Simulation summary

partially Br-substituted Si(100)-(2×1):H (one H per dimer atom, 6.8 H nm⁻² exchanged for Br), reaction H(surface) + HBr(g) → Br(surface) + H2(g), 1.18 nm² surface cell by RPBE//r2SCAN+rVV10 (remark: r2SCAN+rVV10 missed its lab check on metals) => avg. reaction energy, zero to current coverage -0.56 eV, incremental reaction energy, averaged from 5.1 per nm² up to this coverage -0.40 eV
Ni(100) slab, initially bare, with H surface coverage of 25.0 atoms per square nanometre, reaction H(g) → H(surface), 0.96 nm² surface cell by r2SCAN+rVV10 (remark: this method missed its lab check; a rebuilt layer, which a real surface needn't reach; its electronic state is in doubt) => avg. reaction energy, zero to current coverage -2.73 eV